DFT results

Ca1 In4 Mg6 [P-6m2, #187], neutral vacant In site (6-fold site), 33-site supercell by DFT-LDA => DOS near EF (about ±0.4 eV) 0.364 states/eV per atom
Bi2 Cu1 Ti4 [C2/c, #15], neutral Ti-on-Bi antisite, 28-site supercell by r²SCAN => DOS near EF (about ±0.4 eV) 1.161 states/eV per atom
ordered LaRh2Ga1.5Al0.5 [C222, #21], Hg-on-Ga substitution (5-fold site), 1 in every 9 substituted by GGA-PBEsol => DOS near EF (about ±0.4 eV) 0.546 states/eV per atom
Ga1 N2 P1 Zr4 [P-6m2, #187], neutral vacant P site, 32-site supercell by HSE => DOS near EF (about ±0.4 eV) 0.287 states/eV per atom
Ag7 Al1 [C2/m, #12], neutral vacant Ag site (next to 12 Ag), 32-site supercell by r2SCAN+D3(BJ) => DOS near EF (about ±0.4 eV) 0.281 states/eV per atom
Ta3 W1 [P4/mmm, #123] by r2SCAN+D3(BJ)-ATM+SOC => DOS near EF (about ±0.4 eV) 1.060 states/eV per atom
Ag1 Al5 Ga1 [P4/mmm, #123], Hg-on-Ga substitution, 1 in every 4 substituted by GGA-PBEsol => DOS near EF (about ±0.4 eV) 0.401 states/eV per atom
ordered Zr0.5Ti0.5Se2 [P2/m, #10], Sn-on-Se substitution (next to 1 Ti and 2 Zr), 1 in every 16 substituted by rVV10 => DOS near EF (about ±0.4 eV) 0.565 states/eV per atom